DFT results

PBEsol on HSE06 geometries predicts that Co on Si's site in 3C-SiC (F-43m) (3C polytype, charge -2, spin 3/2, about Td symmetry, nucleus: Co with 4 C at 2.02 Å, part of the defect and with the most spin) (remark: not checked against measurements) has a cobalt-59 electric quadrupole coupling constant eQV_zz/h of 0.00 MHz.
PBEsol on HSE06 geometries predicts that interstitial cobalt (Co_i) in zinc-blende GaAs (charge +1, spin 1, about Td symmetry, nucleus: Co with 4 Ga at 2.57 Å and 6 As at 2.83 Å, part of the defect and with the most spin) (remark: not checked against measurements) has a cobalt-59 electric quadrupole coupling constant eQV_zz/h of 0.00 MHz.